Task: estimate the PBEsol+DMFT result for Al₃NiPt₂ (space group P4/mmm).
Answer: largest local d moment surviving at long times in the paramagnet 0.035 μB, largest unscreened (instantaneous) d-shell local moment 0.929 μB and mass enhancement m*/m 1.052

Task: estimate the HSE06 hybrid DFT result for GdCaPTe (space group R3m).
Answer: formation energy -1.69 eV/atom

Q: What does DFT (PBEsol) give for Rh₂FeHf₃ (space group P4/mmm) (+2.4% biaxial strain parallel to (001), zero out-of-plane strain) (remark: doubtful)?
A: The strain energy per atom is 19.28 meV/atom.

Q: What does rev-vdW-DF2 give for ordered InSe₀.₅S₀.₅ (space group P6̄m2) (under biaxial strain of -1% in the (0001) plane)?
A: The conduction-band effective mass is 0.11 m_0.

Q: What does r2SCAN meta-GGA give for WMg₄Te₃O₁₆ (space group C2)?
A: The conduction-band effective mass is 0.57 m_0.

Task: estimate the PBEsol+SOC result for magnesium polonide (MgPo) (space group F4̄3m).
Answer: conduction-band effective mass 0.04 m_0

Task: estimate the r2SCAN meta-GGA result for W4Ta3Mo9 (space group Pm-3m) (+2.4% biaxial strain in the (110) plane, other dimensions held).
Answer: D(E) averaged from about 0.4 eV below to about 0.4 eV above EF 0.447 states/eV per atom, strain energy per atom 32.61 meV/atom and average of the two in-plane principal stresses (tension taken as positive) 13.18 GPa

Task: estimate the DFT (PBEsol) result for ordered Ag₃Al₀.₅Ga₁.₅ (space group Cm).
Answer: cell length a 14.71 Å, b lattice parameter 2.859 Å, length of lattice vector c 8.029 Å, density ρ 8.919 g cm⁻³, average nearest-neighbor distance ⟨dNN⟩ 2.761 Å and cell angle beta (conventional cell) 103.0 degrees

Q: What does HSE06 hybrid DFT give for double perovskite YbNaCs₂Cl₆ (under biaxial strain of +2.4% in the (001) plane)?
A: The volume is 32.1 A^3/atom.

Q: What does r2SCAN-L give for Ge₃Si₄C₃ (space group Cm) (under biaxial strain of +0.5% in the (100) plane)?
A: The D(E) averaged from about 0.2 eV below to about 0.2 eV above EF is 0.086 states/eV per atom.

Task: estimate the optB88-vdW result for Co₂MnSe₄ (space group C2/m) (remark: doubtful: it includes the strain energy of another functional's geometry).
Answer: formation energy -0.27 eV/atom

Q: What does TM give for BiPbIn (space group Cm)?
A: The D(E) averaged from about 0.2 eV below to about 0.2 eV above EF is 0.508 states/eV per atom.

Q: What does HSE06 hybrid DFT give for Ga₃Pd₂RhY₃ (space group P6̄2m) (constrained to the Sc₃RhPd₂Ga₃ lattice)?
A: The D(E) averaged from about 0.2 eV below to about 0.2 eV above EF is 0.477 states/eV per atom.

Q: What does DFT (PBEsol) give for Eu2CuAu3Si4 (space group C222)?
A: The magnetic moment per atom is 1.35 μB/atom.

Q: What does r2SCAN meta-GGA give for Al₃SiCP₂N (space group Pm)?
A: The conduction-band effective mass is 0.31 m_0.

Q: What does HSE12 give for Au₄TiMg (space group Cmmm)?
A: The frequency of the lowest Γ-point optical mode (negative values denote imaginary frequencies) is 35.01 1/cm.